compound; space group; method; remark; energy difference ΔE with respect to the P4/mbm phase [meV per atom]
lanthanum ferrite; Imma, #74; optB88-vdW+U+SOC; doubtful: it includes the strain energy of another functional's geometry; -27.32